Computed values

Within DFT-PBEsol, a neutral O vacancy (site 5 of 5) in coesite (SiO2) in C2/c (24-atom cell, O-rich) is found to have a ΔEf of 5.5 eV.
Within MACE-MPA-0 (machine-learned potential), a neutral missing platinum atom (v_Pt) in post-perovskite CaPtO₃ (pure-element reservoirs, 30-atom supercell) is found to have a ΔEf of 3.2 eV.
A neutral Si vacancy (site 7 of 9) in GeSi3 in P1 (24-atom cell, Si-rich) was studied in PET-OMAD-S (machine-learned potential), where its ΔEf equals 2.5 eV.
A neutral indium antisite on the germanium site (In_Ge) in rhombohedral ZnIn₂GeO₆ in R-3 (pure-element reservoirs, 40-atom supercell) was studied in DFT-PBE, where its ΔEf equals 2.6 eV.
A neutral phosphorus antisite on the indium site (P_In) in CuPt-ordered InGaP₂ (pure-element reservoirs, 28-atom supercell) was studied in DFT-PBEsol, where its ΔEf equals 1.7 eV.
A neutral missing selenium atom (Va_Se) (next to 3 W) in trigonal WVS₂Se₂ in P3m1 (pure-element reservoirs, 24-atom supercell) was studied in r2SCAN+rVV10 (remark: doubtful: it includes the strain energy of another functional's geometry), where its ΔEf equals 2.8 eV.
A neutral missing zinc atom (v_Zn) in cubic double perovskite barium zinc tungstate (pure-element reservoirs, 40-atom supercell) was studied in DFT-PBE (remark: doubtful: it includes the strain energy of another functional's geometry), where its ΔEf equals 5.8 eV.
A neutral phosphorus antisite on the arsenic site (P_As) in tetragonal CaFe₂PAs in I4mm (pure-element reservoirs, 25-atom supercell) was studied in PET-OMat-S (machine-learned potential), where its ΔEf equals -0.8 eV.
Within rev-vdW-DF2, a neutral missing niobium atom (v_Nb) (next to 5 C) in hexagonal TiNbCN in P-6m2 (pure-element reservoirs, 36-atom supercell) (remark: doubtful: it includes the strain energy of another functional's geometry) is found to have a ΔEf of 4.7 eV.
Within PBE+D4, a neutral missing sulfur atom (v_S) in rhombohedral magnesium cadmium sulfide (MgCdS₂) in R-3m (pure-element reservoirs, 28-atom supercell) (remark: doubtful: it includes the strain energy of another functional's geometry) is found to have a ΔEf of 2.9 eV.
Neutral lithium in an interstitial position (Liᵢ) in cubic yttrium oxide (40-atom cell, Y-rich growth conditions) was studied in SevenNet-l3i5+D3(BJ) (machine-learned potential), where its ΔEf equals 0.3 eV.
A neutral missing tantalum atom (v_Ta) in rock-salt tantalum carbide in Fm-3m (32-atom cell, Ta-rich growth conditions) was studied in DFT-r2SCAN, where its ΔEf equals 3.9 eV.